{"compound": "TaWO5", "space_group": "Amm2", "system": "keeping the RuWO5 lattice", "method": "vdW-DF", "DOS near E_F (about ±0.2 eV) [states/eV per atom]": 0.386}